At the LDA level, a bilayer of GaSe-type Ga2SSe (Se-Ga-Ga-S from the bottom) on PtSe2 in AbC BccB stacking (site letters run upward, cations lowercase and anions uppercase, layers constrained to equal in-plane lattice constants) (remark: not checked against measurements) shows an energy relative to AbC AbbA stacking of 1.67 meV per unit cell, an interlayer gap Δz between the interfacial atomic planes of 3.035 Å, a potential step (top vacuum minus bottom vacuum) of -79.3 mV, an interlayer shear frequency ω_S in the rigid-layer model of 14.3 1/cm and an interlayer breathing frequency ω_LB in the rigid-layer model of 28.1 1/cm.
According to r2SCAN+rVV10, a bilayer of GaSe-type GaInS2 (S-In-Ga-S from the bottom) on SnSe2 in AbC BccB stacking (site letters run upward, cations lowercase and anions uppercase, layers constrained to equal in-plane lattice constants) (remark: not checked against measurements) has an energy relative to AbC AbbA stacking of 0.36 meV per unit cell, an interlayer gap Δz between the interfacial atomic planes of 3.145 Å, a potential step (top vacuum minus bottom vacuum) of 324.0 mV, an interlayer shear frequency ω_S in the rigid-layer model of 14.2 1/cm, an interlayer breathing frequency ω_LB in the rigid-layer model of 27.3 1/cm and an electron transfer between the layers (positive when the upper layer gains electrons) of 0.21 ×10¹² cm⁻².
At the HSE06-D3(BJ) on r2SCAN+rVV10 geometries level, a bilayer of GaSe-type Ga2SeTe (Se-Ga-Ga-Te from the bottom) on SnSe2 midway between AbC AbbA and AbC BccB stacking (sites lettered from the bottom, anions in capitals, strained to a common lattice) (remark: not checked against measurements; sensitive to the layer spacing, which this method didn't relax) shows an energy relative to AbC AbbA stacking of 33.24 meV per unit cell.
According to r2SCAN+rVV10, a bilayer of GaSe-type Ga2SSe (Se-Ga-Ga-S from the bottom) on HfS2 midway between AbC AbbA and AbC BccB stacking (site letters run upward, cations lowercase and anions uppercase, layers constrained to equal in-plane lattice constants) (remark: not checked against measurements) has an energy relative to AbC AbbA stacking of 16.58 meV per unit cell, an interlayer gap Δz between the interfacial atomic planes of 3.294 Å and a potential step (top vacuum minus bottom vacuum) of -167.9 mV.